DFT results

Sn2TeSe5S (Cm); DFT (LDA); V/N: 24.8 A^3/atom
ordered RbVBr$_{1.5}$Cl$_{1.5}$ (#6); PBEsol+DMFT (remark: not the ground state); max. long-lived d moment (PM state): 2.954 Bohr magnetons; largest instantaneous d-shell magnetic moment: 3.036 Bohr magnetons
MgHgBeS$_{3}$ (#44), -1.5% biaxial strain in the (001) plane; DFT (LDA); energy relative to the unstrained structure: 2.198 meV per atom; average of the two in-plane principal stresses (tension taken as positive): -1.164 GPa
ordered InP$_{0.5}$As$_{0.25}$Sb$_{0.25}$ (#82); DFT-r2SCAN; ρ$_{calc}$: 5.215 g/cm3; average distance from each atom to its closest neighbor: 2.607 Å; a: 6.123 Å; c-axis length: 12.19 Å; mean In-site bond distance (CN = 4): 2.651 Å